1. Si dangling bond (Si₂Ge back-bonds) near the interface of HfO2/SiO2 with Si0.5Ge0.5(001) strained to the Si lattice, 0.6 Å into the Si0.5Ge0.5 from interface 4, the lower (001) face of Si0.5Ge0.5 against SiO2, total charge +1, reaction: Si-H + H in a bond of the channel → bare Si + H2: HSE06 hybrid DFT (remark: one path at one site in one model; this method missed its lab check) E(initial) − E(neutral DB) − E(H2, gas) − E(hole at Si0.5Ge0.5 VBM) 0.23 eV, E_TS relative to isolated DB⁰ + H2(g) + h⁺ at the Si0.5Ge0.5 VBM 0.96 eV, final-state energy relative to the isolated neutral dangling bond, gas-phase H2 and a hole at the Si0.5Ge0.5 VBM 0.62 eV